DFT results

V5Ga2C3 (R-3m) | DFT (r2SCAN) | V 3d partial density of states at the Fermi level per eV per V atom: 0.94 | Ga 4s partial density of states at the Fermi level per eV per Ga atom: 0.003 | Ga 4p partial density of states at the Fermi level per eV per Ga atom: 0.078 | C 2p partial density of states at the Fermi level per eV per C atom: 0.052
Ru5VNb2 (Pbam) | DFT (r2SCAN) | Nb 4d partial density of states at the Fermi level per eV per Nb atom: 0.20 | V 3d partial density of states at the Fermi level per eV per V atom: 0.33 | Ru 4d partial density of states at the Fermi level per eV per Ru atom: 0.38
ZnPt2CaSi2 (P-3m1) | DFT (r2SCAN) | Ca 3d partial density of states at the Fermi level per eV per Ca atom: 0.23 | Pt 5d partial density of states at the Fermi level per eV per Pt atom: 0.19 | Zn 3d partial density of states at the Fermi level per eV per Zn atom: 0.016 | Si 3p partial density of states at the Fermi level per eV per Si atom: 0.36
Mn2CuSrSe4 (Cmcm) | DFT (r2SCAN) | Sr 4d partial density of states at the Fermi level per eV per Sr atom: 0.090 | Cu 3d partial density of states at the Fermi level per eV per Cu atom: 0.43 | Mn 3d partial density of states at the Fermi level per eV per Mn atom: 0.25 | Se 4p partial density of states at the Fermi level per eV per Se atom: 0.54